Computed values

At the SCAN level, Cs2Ca2SbBi (#99) shows a mean atomic volume of 44.5 Å3/atom. At the r²SCAN level, Rb2TeS2 (#36) shows an electron effective mass m* of 0.56 m₀. According to EAM (force field), Au2AgPd9 (#164) has a mean atomic volume of 15.2 Å3/atom. According to GGA-PBEsol, ordered CdS0.25Se0.5Te0.25 (#123) has a mean atomic volume of 22.9 Å3/atom.